First-principles data

| Compound | Symmetry | Functional | Result |
|---|---|---|---|
| ErAc2ScO6 | P21/c, #14 | r2SCAN | hole mass (along b) 2.6 m_e; hole mass (at 3° from a) 4.1 m_e; hole mass (at 3° from the normal to the ab plane) 4.7 m_e |
| V2Pt9Au | P4/mmm, #123 | r2SCAN | mean Bader basin volume (V) 9.0 Å³; mean Bader basin volume (Pt) 16.4 Å³; mean Bader basin volume (Au) 16.0 Å³ |
| Tl3YSn2Se6 | C2/m, #12 | r2SCAN+rVV10 | mean Bader basin volume (Tl) 30.1 Å³; mean Bader basin volume (Y) 15.4 Å³; mean Bader basin volume (Sn) 20.0 Å³; mean Bader basin volume (Se) 31.5 Å³ |
| AgTa2S4 | P3m1, #156 | r2SCAN+rVV10 | interband ε2 (3 eV) 9.5; interband ε2 (5 eV) 6.8 |
| CsPbYCl6 | P312 | r2SCAN+rVV10 | formation energy -2.20 eV/atom |
| CsNaWS4 | P21/m, #11 | r2SCAN+rVV10 | nearest neighbours (W–S) 2.18 Å; nearest neighbours (Na–S) 2.83 Å; nearest neighbours (Cs–S) 3.40 Å |
| K2MnNp2Se6 | C2/m, #12 | r2SCAN+rVV10 | energy above hull 40 meV/atom; cohesive energy 4.32 eV/atom; density 5.42 g/cm³; formation energy with spin-orbit coupling -1.468 eV/atom |
| Sr6Lu2Al4O15 | C2 | r2SCAN | electrons per atom (filled shells, Lu 5d) 1.3; band centre from the valence band top (filled shells, Lu 5d) -2.31 eV; electrons per atom (filled shells, Lu 4f) 14; band centre from the valence band top (filled shells, Lu 4f) -1.18 eV; electrons per atom (filled shells, Al 3p) 0.7; band centre from the valence band top (filled shells, Al 3p) -2.58 eV |